DFT results

HfZrPtSe6 [P3m1], +1% biaxial strain in the (0001) plane by rVV10 → density of states within about 0.2 eV of the Fermi level 0.106 states/eV per atom, energy relative to the unstrained cell 2.082 meV/atom, mean in-plane stress, positive in tension 1.318 GPa
tetragonal Ta2AuSi [P4/mmm] by DFT (PBEsol) → density of states within about 0.2 eV of the Fermi level 0.526 states/eV per atom, mean Fermi velocity 4.442 10⁵ m/s, Drude plasma energy (mean over directions) 4.564 eV, Drude plasma energy (in the basal plane) 4.870 eV, resistivity times mean free path, ρλ (mean over directions) 12.87 10⁻¹⁶ Ω m², resistivity times mean free path, ρλ (in the basal plane) 11.49 10⁻¹⁶ Ω m²